Compound & Space group & Method & Remark & Ratio of bulk to shear moduli (K/G) & Longitudinal acoustic velocity [km s⁻¹] & Transverse acoustic velocity [km s⁻¹] & Debye sound velocity v_D [km s⁻¹] & θ_Debye [K] & κ_ph,min [W/m-K] \\
\hline
tetragonal V₅Ni₄P₄ (vanadium nickel phosphide) & I4/m & r2SCAN & metallic, and in good metals electrons carry most of the heat & 1.96 & 7.53 & 4.15 & 4.62 & 607 & 1.7 \\
hexagonal LaRh₃Sn₂ intermetallic & P6mm & r2SCAN & metallic, and in good metals electrons carry most of the heat & 2.04 & 4.77 & 2.60 & 2.90 & 316 & 0.74 \\
monoclinic C₆H₄CuN₆O₂ & P2₁/m & r²SCAN+rVV10 & - & 2.74 & 4.34 & 2.15 & 2.41 & 319 & 0.95 \\
BaIr2Ga9 & P6/mmm & r2SCAN & metallic, and in good metals electrons carry most of the heat & 1.79 & 4.33 & 2.45 & 2.72 & 303 & 0.72 \\
rhombohedral ordered Mg₀.₅Zn₀.₅In & R3m & r2SCAN & metallic, and in good metals electrons carry most of the heat & 2.86 & 3.43 & 1.68 & 1.88 & 200 & 0.48 \\
hexagonal RuNb₃S₆ (ruthenium niobium sulfide) & P6₃22 & r2SCAN & metallic, and in good metals electrons carry most of the heat & 1.35 & 6.40 & 3.90 & 4.31 & 496 & 1.2 \\
tetragonal ZrWAl₆ intermetallic & P4/mmm & r2SCAN & metallic, and in good metals electrons carry most of the heat & 1.33 & 6.83 & 4.19 & 4.62 & 546 & 1.3 \\
trigonal praseodymium oxyselenide & P3̄m1 & r2SCAN & - & 1.90 & 5.25 & 2.92 & 3.25 & 356 & 0.83 \\
trigonal Sn₃Te₂Se & P3̄m1 & r²SCAN+rVV10 & - & 1.55 & 3.81 & 2.24 & 2.49 & 238 & 0.48 \\
tetragonal Sr₉In₄ intermetallic & I4/m & r2SCAN & metallic, and in good metals electrons carry most of the heat & 2.89 & 2.84 & 1.38 & 1.55 & 135 & 0.27 \\
monoclinic Ca₈NiZn₂ intermetallic & C2/m & r2SCAN & metallic, and in good metals electrons carry most of the heat & 2.63 & 3.76 & 1.89 & 2.12 & 195 & 0.40 \\
rhombohedral La₈GeSb₃Te₄ & R3̄m & r²SCAN+rVV10 & metallic, and in good metals electrons carry most of the heat & 1.80 & 4.02 & 2.27 & 2.53 & 232 & 0.45 \\